First-principles data

r2SCAN predicts that O vacancy with added H near the amorphous SiO2/amorphous InGaZnO4 interface (model 2) (0.5 Å from interface 2 on the amorphous InGaZnO4 side) (remark: one site in one model; the defect moves or rebonds away from this site; a lower structure may be missing; the passivant doesn't stay bonded at the defect; binding against interstitial H probably comes from the glass's unlike sites, not an attraction; includes a wider rearrangement of the stack; not checked against measurements) has an Eb(H) referenced to H interstitial 5.0 Å inside a-SiO2, bound > 0, EF = midgap of a-InGaZnO4 of -0.11 eV.